Relaxed structures from a DFT study of interstitial Cu at the perfect screw dislocation in ZnSe (F-43m)

They can include metastable forms and reference structures, such as a clean host or a free molecule. Learned potentials proposed many of the starting structures, and made any amorphous part.

The defect in the dipole's cell (CuSe288Zn288, charge -1), relaxed in r2SCAN:
577
Lattice="21.2817 -19.6264 2.0022 20.5827 19.6264 -2.0039 0 0 16.0278" pbc="T T T"
Zn 30.06 10.235 -0.948
Se 13.802 9.326 -0.803
Zn 13.814 6.875 -0.697
Se 27.722 9.481 -0.748
Se 25.417 6.179 -0.57
Se 20.764 9.391 -0.558
Zn 16.115 10.153 -0.637
Zn 23.072 10.234 -0.589
Se 16.113 12.602 -0.618
Zn 25.377 13.526 -0.613
Se 18.464 6.088 -0.53
Zn 20.77 6.935 -0.501
Se 23.067 12.69 -0.527
Zn 18.415 13.446 -0.512
Zn 18.486 3.634 -0.359
Se 18.397 15.896 -0.357
Zn 20.689 16.748 -0.332
Se 20.611 19.197 -0.062
Zn 16.339 0.341 0.036
Zn 33.713 0.262 0.031
Zn 23.199 0.431 -0.011
Zn 40.722 0.393 -0.033
Se 14.077 -0.515 0.145
Zn 21.025 -2.88 0.302
Zn 29.665 0.731 0.306
Se 5.664 2.924 0.316
Se 25.667 -3.672 0.389
Zn 14.104 -2.933 0.532
Zn 27.986 -2.841 0.45
Zn 35.895 3.584 0.474
Zn 7.933 3.802 0.585
Se 33.599 2.73 0.684
Se 7.968 6.228 0.711
Se 30.409 -6.941 0.793
Zn 11.803 -6.169 0.915
Se 11.798 -3.731 0.938
Zn 31.241 6.942 0.918
Se 10.303 9.389 0.95
Se 31.232 9.404 1.02
Zn 32.749 -6.195 1.1
Se 32.76 -3.76 1.099
Zn 10.317 6.938 1.053
Se 9.468 -6.932 1.171
Se 28.893 6.254 1.217
Zn 12.637 10.155 1.174
Se 12.677 2.723 1.306
Zn 28.938 3.809 1.32
Se 14.975 6.042 1.338
Zn 26.557 10.278 1.281
Zn 7.102 -2.853 1.44
Cu 31.509 -0.4 1.368
Zn 24.253 6.982 1.437
Se 17.282 9.342 1.378
Se 24.246 9.439 1.404
Zn 19.59 10.188 1.443
Se 26.556 12.733 1.365
Zn 14.942 13.418 1.378
Zn 35.049 -2.93 1.521
Zn 14.983 3.577 1.513
Se 21.945 6.139 1.508
Zn 17.285 6.886 1.453
Se 19.586 12.642 1.488
Zn 21.889 13.486 1.49
Se 4.774 -3.641 1.557
Se 26.636 2.895 1.582
Se 21.866 15.941 1.649
Se 19.672 2.832 1.672
Zn 21.971 3.685 1.671
Se 6.887 -0.376 1.83
Se 35.031 -0.506 1.943
Zn 2.3 0.44 1.93
Zn 26.648 0.415 1.922
Se 24.341 -0.396 2.018
Zn 19.777 0.389 2.002
Zn 37.291 0.354 1.988
Se 17.502 -0.476 2.061
Zn 12.785 0.284 2.054
Se 20.027 -16.791 2.293
Zn 22.313 -15.931 2.274
Se 22.2 -3.689 2.326
Zn 17.564 -2.919 2.349
Zn 8.991 0.637 2.252
Zn 4.489 3.75 2.332
Se 22.293 -13.482 2.449
Zn 24.503 -2.831 2.358
Se 37.131 2.792 2.419
Zn 17.627 -12.736 2.522
Zn 24.593 -12.63 2.505
Zn 19.933 -9.436 2.533
Se 19.928 -6.984 2.503
Zn 22.234 -6.137 2.484
Se 15.272 -3.763 2.527
Se 29.245 -3.619 2.53
Se 15.321 -13.572 2.645
Se 17.627 -10.28 2.609
Se 24.595 -10.182 2.555
Se 26.909 -6.895 2.596
Zn 15.285 -6.205 2.635
Se 9.142 3.009 2.612
Zn 26.908 -9.341 2.678
Zn 29.237 -6.068 2.745
Zn 29.788 0.772 2.706
Zn 12.976 -9.45 2.819
Zn 32.455 3.646 2.783
Se 12.969 -7.001 2.889
Se 32.433 6.117 2.874
Zn 10.649 -2.851 2.971
Se 33.917 -7.03 3.131
Zn 31.612 -2.92 3.078
Se 11.482 6.084 3.103
Zn 30.061 10.235 3.06
Zn 8.303 -6.093 3.214
Se 10.778 -0.451 3.22
Zn 11.526 3.627 3.215
Zn 27.728 7.024 3.249
Se 13.801 9.326 3.206
Se 30.105 3.117 3.337
Zn 13.813 6.875 3.31
Se 27.726 9.475 3.263
Se 8.305 -3.627 3.385
Se 25.424 6.177 3.432
Se 20.763 9.393 3.447
Zn 16.114 10.153 3.369
Zn 23.072 10.234 3.415
Se 16.112 12.602 3.389
Zn 25.376 13.527 3.393
Se 36.22 -3.767 3.522
Se 18.463 6.091 3.475
Zn 20.769 6.937 3.5
Se 23.067 12.691 3.479
Zn 18.413 13.447 3.495
Zn 3.584 -2.844 3.595
Se 16.189 2.778 3.567
Zn 18.485 3.637 3.644
Zn 25.456 3.718 3.557
Zn 38.507 -2.914 3.662
Se 31.683 -0.595 3.675
Se 23.148 2.881 3.687
Se 18.396 15.897 3.651
Zn 20.688 16.75 3.675
Se 3.463 -0.392 3.901
Zn 5.717 0.503 3.883
Se 20.613 19.198 3.948
Se 38.466 -0.47 3.96
Se 20.934 -0.43 4.029
Se 27.872 -0.321 3.964
Zn 16.338 0.343 4.042
Zn 23.214 0.435 3.994
Zn 40.733 0.397 3.974
Zn 33.88 0.275 4.066
Se 14.076 -0.514 4.152
Se 23.491 -16.745 4.256
Zn 18.837 -15.98 4.328
Zn 21.033 -2.875 4.309
Se 5.663 2.925 4.322
Se 18.737 -3.728 4.363
Se 25.72 -3.624 4.387
Zn 28.039 -2.741 4.435
Se 18.817 -13.527 4.504
Se 25.768 -13.435 4.509
Zn 21.117 -12.678 4.463
Se 21.116 -10.226 4.532
Se 23.422 -6.925 4.497
Zn 18.761 -6.176 4.505
Zn 14.105 -2.932 4.54
Zn 35.93 3.598 4.482
Zn 16.464 -9.462 4.628
Zn 23.422 -9.376 4.55
Se 16.457 -7.013 4.628
Zn 25.735 -6.073 4.571
Zn 7.933 3.803 4.592
Zn 14.165 -12.725 4.681
Zn 28.071 -12.596 4.696
Se 28.078 -10.156 4.702
Se 33.647 2.732 4.677
Se 7.967 6.229 4.718
Se 14.15 -10.27 4.796
Se 30.409 -6.937 4.795
Zn 30.412 -9.384 4.915
Zn 11.804 -6.168 4.923
Se 11.798 -3.729 4.946
Zn 31.247 6.936 4.92
Se 10.302 9.39 4.956
Se 31.232 9.399 5.029
Zn 32.759 -6.221 5.124
Se 32.774 -3.806 5.138
Zn 10.316 6.939 5.059
Se 9.469 -6.932 5.179
Se 28.894 6.25 5.246
Zn 12.639 10.145 5.19
Se 12.675 2.723 5.312
Zn 28.883 3.807 5.338
Se 14.973 6.042 5.344
Zn 26.556 10.278 5.285
Zn 7.101 -2.853 5.447
Zn 24.252 6.981 5.434
Se 17.282 9.342 5.385
Se 24.245 9.438 5.408
Zn 19.589 10.188 5.448
Se 26.555 12.734 5.372
Zn 14.947 13.409 5.391
Zn 35.047 -2.939 5.532
Zn 14.98 3.577 5.518
Se 21.943 6.142 5.511
Zn 17.283 6.887 5.458
Se 19.585 12.643 5.494
Zn 21.889 13.487 5.496
Se 4.773 -3.64 5.564
Se 26.603 2.934 5.595
Se 19.671 2.834 5.675
Zn 21.969 3.69 5.665
Se 21.866 15.942 5.656
Se 6.884 -0.376 5.837
Zn 2.301 0.442 5.939
Zn 26.667 0.488 5.89
Se 35.081 -0.529 6.002
Se 24.388 -0.383 6.018
Zn 37.318 0.346 6.005
Zn 19.777 0.392 6.004
Se 17.503 -0.474 6.067
Zn 12.78 0.284 6.059
Se 20.031 -16.787 6.299
Zn 22.317 -15.926 6.28
Se 22.219 -3.678 6.331
Zn 8.987 0.637 6.259
Zn 4.49 3.752 6.339
Zn 17.566 -2.918 6.356
Zn 24.527 -2.827 6.351
Se 37.144 2.789 6.431
Se 22.296 -13.478 6.455
Zn 17.638 -12.727 6.531
Zn 24.595 -12.625 6.511
Zn 19.941 -9.428 6.54
Se 19.938 -6.976 6.509
Zn 22.244 -6.128 6.487
Se 15.273 -3.762 6.535
Se 29.245 -3.611 6.541
Se 17.635 -10.272 6.617
Se 24.598 -10.176 6.562
Se 26.913 -6.886 6.6
Zn 15.285 -6.205 6.642
Se 9.141 3.01 6.619
Se 15.333 -13.562 6.652
Zn 26.909 -9.334 6.683
Zn 29.242 -6.063 6.747
Zn 12.977 -9.451 6.827
Zn 32.472 3.6 6.761
Se 12.97 -7.001 6.897
Se 32.416 6.075 6.877
Zn 10.647 -2.851 6.978
Zn 31.587 -2.91 7.088
Se 31.779 -0.525 7.106
Se 11.482 6.083 7.11
Zn 30.061 10.234 7.065
Se 33.923 -7.043 7.155
Zn 8.302 -6.093 7.221
Se 10.774 -0.451 7.226
Zn 11.526 3.625 7.223
Se 13.804 9.32 7.218
Se 30.082 3.006 7.315
Zn 13.815 6.87 7.32
Zn 27.717 7.036 7.26
Se 27.722 9.482 7.273
Se 8.304 -3.628 7.392
Se 25.413 6.191 7.443
Zn 16.117 10.148 7.379
Zn 23.07 10.235 7.419
Se 16.116 12.596 7.402
Zn 25.375 13.528 7.398
Se 36.224 -3.779 7.536
Se 18.461 6.091 7.48
Zn 20.766 6.939 7.504
Se 20.762 9.394 7.453
Se 23.066 12.692 7.484
Zn 18.416 13.443 7.505
Zn 3.583 -2.843 7.602
Se 16.185 2.777 7.572
Zn 18.48 3.638 7.646
Zn 25.423 3.74 7.579
Zn 38.506 -2.919 7.675
Zn 29.888 0.646 7.663
Se 23.132 2.883 7.691
Se 18.398 15.893 7.663
Zn 20.688 16.747 7.684
Se 3.462 -0.391 7.91
Zn 5.716 0.503 7.892
Se 38.476 -0.475 7.984
Se 20.94 -0.429 8.027
Se 27.778 -0.378 8.005
Zn 16.331 0.343 8.043
Zn 23.221 0.438 7.985
Zn 40.739 0.396 7.989
Se 20.613 19.195 7.964
Zn 33.773 0.298 8.114
Se 14.071 -0.515 8.156
Se 23.492 -16.744 8.263
Zn 18.846 -15.978 8.339
Zn 21.038 -2.875 8.311
Se 5.663 2.925 8.329
Se 18.74 -3.728 8.368
Se 25.71 -3.633 8.401
Se 18.821 -13.525 8.513
Se 25.769 -13.433 8.516
Zn 21.12 -12.677 8.471
Se 21.117 -10.225 8.54
Se 23.421 -6.927 8.505
Zn 18.761 -6.178 8.51
Zn 14.102 -2.933 8.545
Zn 28.045 -2.832 8.483
Zn 35.93 3.591 8.486
Zn 16.458 -9.468 8.635
Zn 23.423 -9.377 8.558
Se 16.456 -7.018 8.635
Zn 25.734 -6.085 8.579
Zn 7.933 3.804 8.598
Zn 14.154 -12.743 8.686
Zn 28.071 -12.593 8.702
Se 28.079 -10.152 8.708
Se 33.628 2.747 8.701
Se 7.968 6.229 8.724
Se 14.143 -10.285 8.802
Se 30.408 -6.932 8.801
Zn 30.414 -9.382 8.921
Zn 11.803 -6.169 8.93
Zn 31.247 6.927 8.924
Se 11.796 -3.73 8.953
Se 10.303 9.39 8.96
Se 31.228 9.389 9.032
Zn 32.75 -6.193 9.121
Se 32.753 -3.767 9.136
Zn 10.317 6.939 9.065
Se 9.467 -6.934 9.186
Se 28.894 6.228 9.238
Zn 12.637 10.156 9.192
Se 12.676 2.722 9.32
Zn 28.862 3.794 9.33
Zn 26.551 10.285 9.293
Se 14.975 6.039 9.355
Zn 24.238 6.991 9.446
Se 17.284 9.339 9.395
Se 24.241 9.445 9.416
Se 26.554 12.738 9.379
Zn 14.944 13.413 9.396
Zn 7.101 -2.852 9.454
Zn 35.042 -2.94 9.531
Zn 14.982 3.575 9.528
Se 21.935 6.144 9.517
Zn 17.285 6.883 9.469
Zn 19.591 10.185 9.458
Se 19.588 12.639 9.503
Zn 21.891 13.485 9.504
Se 4.773 -3.639 9.57
Se 26.583 2.93 9.6
Se 19.659 2.833 9.678
Zn 21.952 3.693 9.672
Se 21.868 15.939 9.664
Se 6.886 -0.375 9.844
Zn 2.3 0.44 9.949
Se 35.042 -0.526 9.997
Se 24.36 -0.391 10.025
Zn 37.292 0.346 10.004
Zn 19.761 0.39 9.995
Zn 26.62 0.499 9.958
Se 17.491 -0.479 10.066
Zn 12.782 0.284 10.067
Se 20.034 -16.788 10.311
Zn 22.319 -15.927 10.289
Se 22.211 -3.683 10.339
Zn 8.99 0.638 10.265
Zn 4.49 3.749 10.347
Zn 17.561 -2.922 10.358
Zn 24.517 -2.836 10.369
Se 37.132 2.785 10.441
Se 22.297 -13.479 10.464
Zn 17.632 -12.731 10.536
Zn 24.595 -12.627 10.519
Zn 19.937 -9.432 10.547
Se 19.933 -6.98 10.516
Zn 22.24 -6.133 10.496
Se 15.269 -3.767 10.54
Se 17.63 -10.276 10.624
Se 24.597 -10.179 10.569
Se 26.909 -6.891 10.611
Zn 15.282 -6.209 10.648
Se 29.239 -3.626 10.574
Se 9.142 3.01 10.626
Se 15.326 -13.568 10.659
Zn 26.909 -9.339 10.691
Zn 12.973 -9.458 10.832
Zn 29.241 -6.082 10.762
Zn 32.452 3.614 10.79
Se 12.966 -7.007 10.902
Se 32.408 6.083 10.89
Zn 10.647 -2.851 10.985
Zn 31.577 -2.885 11.094
Se 31.726 -0.488 11.053
Se 11.482 6.084 11.117
Zn 30.059 10.229 11.071
Se 33.917 -7.029 11.15
Zn 8.302 -6.093 11.227
Se 10.776 -0.451 11.234
Zn 11.527 3.627 11.23
Se 13.802 9.326 11.221
Se 30.06 3.017 11.313
Zn 13.814 6.874 11.326
Zn 27.713 7.028 11.259
Se 27.721 9.476 11.272
Se 8.304 -3.628 11.399
Se 25.407 6.193 11.445
Zn 16.116 10.15 11.385
Zn 23.07 10.234 11.432
Se 16.114 12.599 11.406
Zn 25.375 13.529 11.407
Se 36.217 -3.773 11.539
Se 18.462 6.087 11.491
Zn 20.767 6.935 11.519
Se 20.763 9.39 11.463
Se 23.067 12.691 11.494
Zn 18.416 13.443 11.51
Zn 3.584 -2.844 11.609
Se 16.188 2.775 11.582
Zn 25.404 3.745 11.596
Zn 38.502 -2.919 11.68
Zn 29.854 0.666 11.735
Se 23.114 2.883 11.691
Zn 18.484 3.634 11.661
Se 18.398 15.893 11.666
Zn 20.689 16.746 11.689
Se 3.465 -0.392 11.918
Zn 5.718 0.503 11.899
Se 38.45 -0.475 11.989
Se 20.899 -0.439 12.023
Se 27.754 -0.388 12.006
Zn 23.164 0.438 11.977
Zn 40.72 0.391 11.996
Se 20.61 19.194 11.964
Zn 16.336 0.34 12.054
Zn 33.741 0.31 12.086
Se 14.074 -0.516 12.164
Se 23.492 -16.746 12.272
Zn 18.838 -15.983 12.345
Zn 21.024 -2.882 12.318
Se 5.664 2.924 12.337
Se 18.728 -3.735 12.373
Se 25.697 -3.639 12.415
Se 18.814 -13.531 12.519
Se 25.768 -13.436 12.523
Zn 21.115 -12.682 12.477
Se 21.112 -10.231 12.546
Se 23.415 -6.933 12.514
Zn 18.754 -6.183 12.517
Zn 28.029 -2.845 12.514
Zn 35.907 3.586 12.496
Zn 16.454 -9.473 12.642
Zn 23.419 -9.383 12.566
Se 16.45 -7.022 12.641
Zn 25.728 -6.093 12.591
Zn 14.102 -2.935 12.552
Zn 7.934 3.803 12.606
Zn 14.149 -12.746 12.696
Zn 28.071 -12.598 12.71
Se 28.078 -10.157 12.715
Se 33.606 2.744 12.717
Se 7.968 6.228 12.732
Se 14.139 -10.288 12.809
Se 30.408 -6.944 12.81
Zn 30.415 -9.392 12.929
Zn 11.802 -6.172 12.936
Zn 31.238 6.929 12.943
Se 11.796 -3.733 12.959
Se 10.303 9.39 12.97
Se 31.227 9.392 13.041
Zn 32.744 -6.191 13.12
Se 32.746 -3.76 13.127
Zn 10.317 6.939 13.073
Se 9.467 -6.938 13.191
Se 28.883 6.241 13.239
Zn 12.636 10.159 13.196
Se 12.677 2.722 13.327
Zn 26.553 10.28 13.298
Zn 28.847 3.808 13.353
Se 14.975 6.04 13.36
Se 17.283 9.34 13.401
Se 24.244 9.439 13.425
Se 26.555 12.734 13.385
Zn 14.944 13.418 13.4
Zn 7.102 -2.852 13.462
Zn 35.035 -2.939 13.536
Zn 14.983 3.575 13.535
Se 21.941 6.138 13.529
Zn 17.285 6.884 13.476
Zn 24.246 6.983 13.463
Zn 19.59 10.186 13.465
Se 19.587 12.64 13.51
Zn 21.89 13.485 13.512
Se 4.774 -3.639 13.578
Se 26.563 2.929 13.595
Se 19.669 2.83 13.693
Zn 21.966 3.685 13.696
Se 21.868 15.94 13.67
Se 6.888 -0.375 13.852
Zn 26.531 0.493 13.917
Se 35.001 -0.521 13.988
Se 24.281 -0.403 14.002
Zn 37.263 0.345 14.014
Zn 2.298 0.439 13.954
Zn 19.77 0.387 14.018
Se 17.497 -0.479 14.079
Zn 12.785 0.284 14.075
Se 20.026 -16.793 14.318
Zn 22.312 -15.932 14.296
Se 22.193 -3.693 14.344
Zn 8.992 0.637 14.272
Zn 17.561 -2.922 14.368
Zn 24.497 -2.838 14.38
Se 37.12 2.784 14.447
Zn 4.489 3.749 14.353
Se 22.292 -13.484 14.47
Zn 17.625 -12.737 14.543
Zn 24.592 -12.633 14.525
Se 19.924 -6.987 14.522
Zn 22.23 -6.141 14.503
Se 15.269 -3.767 14.547
Se 17.624 -10.282 14.63
Se 24.593 -10.186 14.576
Zn 19.931 -9.439 14.553
Se 26.904 -6.903 14.619
Se 29.24 -3.649 14.576
Se 9.143 3.009 14.633
Se 15.318 -13.573 14.668
Zn 26.905 -9.348 14.697
Zn 15.281 -6.21 14.656
Zn 12.972 -9.458 14.841
Zn 29.236 -6.096 14.771
Zn 32.375 3.601 14.821
Se 12.966 -7.008 14.91
Se 32.404 6.08 14.901
Zn 10.648 -2.852 14.991
Zn 31.583 -2.879 15.087
Se 31.586 -0.471 15.064
Se 11.482 6.084 15.124
Se 33.916 -7.024 15.151
Zn 8.302 -6.093 15.233
Se 10.778 -0.452 15.241
Zn 11.528 3.626 15.237
Se 30.026 2.969 15.275
Zn 27.717 7.033 15.27
Se 8.305 -3.628 15.405
Se 36.216 -3.766 15.541
Zn 3.585 -2.844 15.617
Se 16.19 2.776 15.589
Zn 25.444 3.723 15.634
Zn 38.505 -2.917 15.683
Se 23.139 2.877 15.713
Se 27.598 -0.462 15.889
Se 3.465 -0.392 15.923
Zn 5.718 0.503 15.905
Se 38.452 -0.473 15.982
Se 20.92 -0.436 16.046
Se 23.491 -16.747 16.278
Zn 18.829 -15.988 16.352
Se 18.729 -3.734 16.382
Se 18.81 -13.535 16.525
Se 25.767 -13.437 16.53
Zn 21.111 -12.687 16.484
Se 23.401 -6.946 16.52
Zn 18.755 -6.182 16.525
Se 21.106 -10.237 16.553
Zn 16.452 -9.473 16.65
Zn 23.412 -9.394 16.572
Se 16.45 -7.022 16.649
Zn 25.713 -6.112 16.597
Zn 14.141 -12.749 16.705
Zn 28.071 -12.597 16.717
Se 28.078 -10.157 16.723
Se 14.139 -10.289 16.816
Zn 30.414 -9.389 16.939
